Computed values

C56H62Si2 (No. 2) | PET-OMat-S+D3(BJ) (machine-learned potential) (remark: doubtful: the cell isn't fully relaxed) | ΔE_f: -0.09 eV per atom
Cu2PdFe (No. 119) | HSE06 (remark: doubtful: it includes the strain energy of another functional's geometry) | ΔE_f: -0.12 eV per atom
PtSiCSn (No. 25) | HSE06 (remark: doubtful: it includes the strain energy of another functional's geometry) | ΔE_f: 0.16 eV per atom
Cu2NiFe (No. 99) | LDA | ΔE_f: 0.04 eV per atom
BiCdBaF (No. 129) | SOGGA | ΔE_f: -1.73 eV per atom
CoMnP (No. 189) | HSE06 (remark: doubtful) | ΔE_f: -0.47 eV per atom
MgAgP (P4/nmm) | RPA@r2SCAN | ΔE_f: -0.35 eV per atom
AlRhCo2 (No. 123) | MACE-MPA-0 (machine-learned potential) | ΔE_f: -0.29 eV per atom
ZnPd3Y2Si4 (No. 115) | HSE06 | ΔE_f: -0.91 eV per atom
Sn3Pb3S2Te4 (No. 99) | PBEsol | ΔE_f: -0.34 eV per atom
GaPdF6 (No. 12) | LDA (remark: doubtful: it includes the strain energy of another functional's geometry) | ΔE_f: -1.98 eV per atom
Ir3TiSiGe (No. 187) | RPA@r2SCAN | ΔE_f: -0.11 eV per atom
CuFeHf3 (No. 69) | PBEsol | ΔE_f: -0.15 eV per atom
Al5Co4Ru (No. 123) | AM05 (remark: doubtful: it includes the strain energy of another functional's geometry) | ΔE_f: -0.62 eV per atom
MnFe2PdCo2 (P4mm) | rVV10 | ΔE_f: -0.01 eV per atom
YSc3Se3S3 (No. 146) | HSE06 | ΔE_f: -2.06 eV per atom